First-principles data

Formula, Symmetry, Case, Method, Remark, Result, expt.
palladium diselenide, No. 58, -, PBEsol+DMFT, -, largest persistent d-electron local moment in the paramagnet 0.090 μB; highest instantaneous on-site magnetic moment of the d electrons 0.890 μB; m*/m_band 1.098, -
C₆H₄F₄Cl₂N₂, No. 2, -, rVV10, without LO-TO splitting, maximum zone-center phonon frequency (no LO-TO splitting) 3103 cm⁻¹, -
Hg₃Mg₄S₃Te₄, No. 160, -, r2SCAN, -, mass density 5.207 g/cm³; mean nearest-neighbor separation 2.620 Å; a-axis length 4.374 Å; c-axis length 75.37 Å; average distance from the Mg site to its 4 nearest neighbors 2.656 Å, -
Tl₄HClBr₂, No. 10, constrained to the Cs₄HClBr₂ lattice, r²SCAN-L, doubtful, harmonic mean of the directional hole effective masses 2.147 mₑ, -
wurtzite-stannite Cu₂HgGeS₄, -, -, optB88-vdW, doubtful: the gap is so narrow that the bands may be crossed or inverted, calculated E_g (direct) 0.108 eV, band gap 1.6 eV (high-temperature orthorhombic)
Ti₂RuNiBi₂, No. 122, constrained to the Ti₂RuNiSb₂ lattice, PBEsol+DMFT, -, largest persistent d-electron local moment in the paramagnet 0.000 μB; highest instantaneous on-site magnetic moment of the d electrons 1.611 μB, -
AgRbSn2O3, R-3m, -, DD-PBE0, -, calculated E_g 1.3 eV, -
Ta₂Zn₃Al₃, No. 47, constrained to the Hf₂Zn₃Al₃ lattice, r2SCAN, -, density of states within about 0.2 eV of the Fermi energy 0.318 states/eV per atom, -
rock-salt scandium phosphide, No. 225, -, TPSS, -, density of states within about 0.2 eV of the Fermi energy 0.120 states/eV per atom, -
PtMoTe4, C2/m, -, MACE-MPA-0 (machine-learned potential), doubtful: it includes the strain energy of another functional's geometry, formation energy per atom -0.2 eV atom⁻¹, -
ZrTa2WC4, C2/m, -, SOGGA11, -, density of states within about 0.2 eV of the Fermi energy 0.380 states/eV per atom, -
Fe6CGe2, P-62m, -, r2SCAN, -, lowest ω_opt(Γ) (< 0 if imaginary) 75.18 cm⁻¹, -